Calculated properties

We ran r²SCAN+rVV10 on SnPuCsI$_{6}$ (P312) and found that its net moment is 0.56 μB/atom.
When LiP4N7 (Pmn21) is calculated with r²SCAN+SOC, the valence spin splitting is 0.00 meV and the conduction spin splitting is 4 meV.